DFT results

According to PET-OMAD-S (machine-learned potential), Li2TlGaSe4 in Ama2 has a mean atomic volume of 24.8 Å^3/atom.

According to HSE06+D3(BJ), trigonal VSn4Te10 (vanadium tin telluride) in P-3m1, no. 164 has a computed band gap of 0.00 eV.

At the MACE-MPA-0 (machine-learned potential) level, Pd4Cu3Ge in I4/mmm shows a c11 of 234.9 GPa, a c12 of 64.88 GPa, a c13 of 146.5 GPa, a c33 of 157.1 GPa and a c44 of 73.55 GPa.

According to LDA, rhombohedral HfTaCSi in R3m, no. 160 has a DOS near EF (about ±0.2 eV) of 0.573 states/eV per atom and a mean magnitude of the group velocity on the Fermi surface of 4.351 10⁵ m/s.